First-principles data

With LAK on r2SCAN geometries, we obtain for an O atom (bonded to 1 In, 1 Ga and 1 Zn; 3.17 Å from the defect) at an O vacancy holding one H (charge +1; as H on metal; the missing O was bonded to 1 In, 1 Ga and 1 Zn; nearest metals Zn at 1.8 Å, In at 2.0 Å, Ga at 2.8 Å, Zn at 3.0 Å and Zn at 3.3 Å) in a-InGaZnO4 (low density, 5.24 g/cc) (remark: such values missed their lab check; a learned potential made the glass; the structure isn't a minimum in HSE06) a ¹⁷O quadrupolar coupling constant C_Q of 4.74 MHz.